We ran r2SCAN ΔSCF on a Ta atom (bonded to 1 C at 1.82 Å and 5 N at 2.14 to 2.67 Å; bonded to the added C; 0.3 Å outside the electrode's outer plane) at C on O's site (2.1 Å into the amorphous Al2O3 from the electrode's outer plane) in a stack of amorphous Al2O3 between TaN(001) electrodes with 4.8 more O per nm² (remark: atoms' shifts narrowly missed their lab check; one small model of the interface; the stack has a lower, rebuilt form) and found that its XPS binding-energy shift of Ta 4f from the same atom's defect-free value is -1.39 eV. We ran r2SCAN+rVV10 on the reaction O-H* + O-SiH3* → (O)2SiH2* + H2 (later ligand exchange; following O-H* + SiH3(NiPr2) → O-SiH3* + HNiPr2; the grafted Si is bonded to one O of the surface) on low-cristobalite SiO2(101) carrying 4.9 single (Q³) SiOH groups per 100 Å² (cell area 1.63 nm²) and found that its E_HOMO − E_vac of the slab after the reaction step with any gaseous product removed is -8.04 eV, its vacuum-referenced LUMO level of the slab after the step and desorption of any gaseous product is -1.47 eV and its change in outward dipole moment per cell from the pre-reaction to the post-reaction surface (any gaseous product removed) is -0.01 e Å.